Calculated properties

TASK on r²SCAN geometries gives Mn-doped InGaZnO4 (R3m, 11.1% of Zn sites substituted, 1.4×10²¹ cm⁻³) (Ga/Zn layer-ordered crystal, periodic neutral dopants, pristine r2SCAN cell, no SOC) (remark: not checked against measurements) a mag. moment/dopant of 5 μ_B, a magnetic moment of the manganese atom of 4.56 μ_B and a mag. moment on the atoms bonded to Mn of 0.09 μ_B.
DFT (r2SCAN) gives GaN:Sn (P6_3mc, N_Sn = 6.1×10²⁰ cm⁻³, substitutional on 1.39% of the N sublattice) (periodically doped with neutral impurities, r2SCAN cell parameters from before doping, excluding SOC) (remark: not checked against measurements) a mag. moment/dopant of 1 μ_B, a magnetic moment of the tin atom of 0.29 μ_B and a mag. moment on the atoms bonded to Sn of 0.16 μ_B.